DFT results

B3LYP-D4/C-PCM with no outer waters gives [Fe(CH2N5)2(H2O)4](aq) (octahedral, quintet, ligand bound by 2 ring N; ligand, in any protonation state: 5-aminotetrazolate) a max. harmonic vib. freq. of 3828 cm-1. B3LYP-D4/C-PCM with no outer waters predicts that aqueous [Zn(C6H18N4)(H2O)2]²⁺ (distorted octahedral, singlet, ligand bound by 4 amine N; ligand, in any protonation state: triethylenetetramine) has a max. harmonic vib. freq. of 3837 cm-1. B3LYP-D4/C-PCM with no outer waters gives [MoO(SO4)(OH)(H2O)3](aq) (distorted octahedral, doublet, ligand bound by 1 sulfuryl O; ligand, in any protonation state: sulfate) a max. harmonic vib. freq. of 3798 cm-1.